[r2SCAN molecular dynamics] (100) surface of silicon, initially bare with p(2×2) buckled dimers, after addition of 13.5 fluorine atoms per square nanometer, one impact of a neutral 25 eV Xe atom, incidence: normal, impact parameters: 0.72 Å (F, 1.0 Å above origin) and 1.81 Å (Si, 0.2 Å below origin), slab temperature: 0 K, depth origin: topmost host atom, positive downward (remark: one trajectory, not a mean): depth z of the projectile 1.3 fs into the simulation = -4.50 Å, depth z of the projectile 11.6 fs into the simulation = -3.87 Å, depth z of the projectile 22.4 fs into the simulation = -3.22 Å, depth z of the projectile 33.6 fs into the simulation = -2.58 Å, depth z of the projectile 38.6 fs into the simulation = -2.33 Å, depth z of the projectile 47.7 fs into the simulation = -1.92 Å